Calculated properties

Nb2Te (P4/nmm, tetragonal), 2D slab, 2 ML by rev-vdW-DF2 -> density of states N(E) averaged over approximately E_F ± 0.2 eV 0.724 states/eV per atom
Cr3N2, (0001) slab, thickness ≈ 7 Å, O substituted for the outermost N by DFT (PBEsol) -> ⟨d_NN⟩ 1.872 Å, thickness between the outermost atoms 6.655 Å, separation between a replacement atom and the closest atom in the rest of the thin film 1.839 Å
RhPoAt (C2/m), sheet, 3 layers by rev-vdW-DF2 -> VBM depth below vacuum 4.34 eV
MgSc2Au2 (100) surface (P4/mbm, tetragonal), t_film = 15.3 Å by DFT (PBEsol) (remark: doubtful: the cells may differ in a second way, such as a distortion that only some of them made, so their differences needn't come from the stated change) -> density of states N(E) averaged over approximately E_F ± 0.2 eV 0.770 states/eV per atom
Cd2HgSeTe2 (C2), neutral Hg vacancy, 24-atom cell, from the pure elements by hybrid DFT (HSE06) (remark: doubtful: it includes the strain energy of another functional's geometry) -> formation enthalpy 2.05 eV
PtPdAgB (R3m), (11-20) surface, 9.2 Å film by PET-OMAD-S (machine-learned potential) -> surface energy 1.53 J/m^2
SrCo4O8 (R-3m, rhombohedral), neutral Co self-interstitial (Co(i)), 26-atom supercell, referenced to the pure elements by DFT (PBEsol) (remark: doubtful: the cell isn't fully relaxed) -> formation enthalpy 0.98 eV
SnSi2As4 (P-42m, tetragonal), substitutional In impurity at the Sn site (In(Sn)), substitution level 1/4 by DFT (r2SCAN) -> substitutional energy -0.02 eV
CaZnSiGeN4 (I-4, tetragonal) by DFT (PBEsol) -> Hill-averaged shear modulus G_H 62.45 GPa, Young's modulus (Voigt–Reuss–Hill average) 164.8 GPa, second-order elastic constant C11 274.4 GPa, second-order elastic constant C12 99.27 GPa, second-order elastic constant C13 138.0 GPa, second-order elastic constant C33 144.8 GPa
B2 RuAl by BEEF-vdW -> density of states N(E) averaged over approximately E_F ± 0.4 eV 0.809 states/eV per atom
hexagonal BaBr2 (10-10) surface, t_film = 21.9 Å by DFT (r2SCAN) -> ⟨d_NN⟩ 3.272 Å, slab thickness between the outermost nuclei 21.15 Å, minimum distance between any two atoms 3.138 Å
Cs2LiBi (Cmcm, orthorhombic), substitutional Sn impurity at the Bi site (Sn(Bi)), substitution level 1/8 by hybrid DFT (HSE06) -> net spin magnetisation per cell 1 μB, largest local magnetic moment (spin contribution) 0.247 μB
Ba5SSe4 (Immm) by DFT (r2SCAN) -> lattice parameter along the a axis 4.666 Å, b 6.607 Å, lattice parameter c 23.35 Å
CaRh4P3 (P4/mmm, tetragonal), substitutional Fe impurity at the Rh site (Fe(Rh)), substitution level 1/16 by DFT (r2SCAN) -> lattice parameter along the a axis 3.949 Å, lattice parameter c 7.627 Å, average nearest-neighbor distance at the 4-coordinate dopant site 2.263 Å, relative change in mean atomic volume -0.628 %
Sr3Ag2In9 (C2/m), neutral In-on-Sr antisite (17-fold site), 28-atom cell, from the pure elements by r2SCAN+D3(BJ) -> formation enthalpy 2.43 eV
La2PtAl6Si4 (10-11) surface (R-3m, rhombohedral), t_film = 10.8 Å by hybrid DFT (HSE06) -> vacuum work function 3.55 eV
NbPt6Ni2 (001) surface (C2/m, monoclinic), t_film = 11.5 Å by DFT (PBEsol) -> surface energy 2.25 J/m^2
PuOCl (100) surface (P4/nmm, tetragonal), t_film = 9.8 Å by PBEsol+U+SOC (remark: doubtful: it includes the strain energy of another functional's geometry) -> surface energy 0.81 J/m^2
Te2PtS6 (C2/m) by r2SCAN+D3(BJ) -> enthalpy of formation -0.14 eV per atom
Cd2SeTe (110) surface (I-42d, tetragonal), t_film = 8.9 Å by BLYP -> surface energy 0.18 J/m^2
Zr2PdAl3 (P63/mmc), Li substituting for Pd, 1 in 6 by hybrid DFT (HSE06) -> density of states N(E) averaged over approximately E_F ± 0.4 eV 0.668 states/eV per atom
In5P3Sb2 (100) surface (C2, monoclinic), t_film = 14.5 Å by HISS+SOC -> theoretical minimum direct band gap 1.593 eV
CuAu3 (P63/mmc) by BEEF-vdW (remark: doubtful: it includes the strain energy of another functional's geometry) -> enthalpy of mixing ΔH_mix with respect to pure P63/mmc copper and P63/mmc gold -12.33 meV atom⁻¹
Ti4TaN4 (I4/m, tetragonal) by r2SCAN+D3(BJ)-ATM+SOC -> density of states N(E) averaged over approximately E_F ± 0.2 eV 0.391 states/eV per atom
Ca5PdAg4 (110) surface (P4/mmm, tetragonal), t_film = 10.2 Å by hybrid DFT (HSE06) -> vacuum work function 2.76 eV
Zr2MnCu (P4/mmm, tetragonal), substitutional Re impurity at the Mn site (Re(Mn)), substitution level 1/8 by BEEF-vdW -> density of states N(E) averaged over approximately E_F ± 0.4 eV 0.883 states/eV per atom
NbPdAu7 (Imm2) by DFT (r2SCAN) -> density of states N(E) averaged over approximately E_F ± 0.4 eV 0.695 states/eV per atom, excess enthalpy over a mechanical mixture of I4/mmm NbPd8 and I4/mmm NbAu8 -7.756 meV atom⁻¹
MgZn4S3Te2 (11-20) surface (R3m, rhombohedral), t_film = 6.0 Å by hybrid DFT (HSE06) -> surface energy 0.25 J/m^2
Nb2W2S5Te3 (Cm, monoclinic) by HSE06+D3(BJ) -> density of states N(E) averaged over approximately E_F ± 0.4 eV 0.365 states/eV per atom
LaTaN2O (110) surface (Pmc2_1, orthorhombic), t_film = 9.9 Å by optB88-vdW -> VBM depth below vacuum 5.52 eV
MoPd6Al (P4/mmm, tetragonal), substitutional Pb impurity at the Mo site (Pb(Mo)), substitution level 1/4 by r2SCAN+rVV10 -> substitutional energy -1.09 eV
Sc3AsS2 (P-3m1, trigonal), substitutional Si impurity at the As site (Si(As)), substitution level 1/4 by r2SCAN+SOC -> substitutional energy 1.66 eV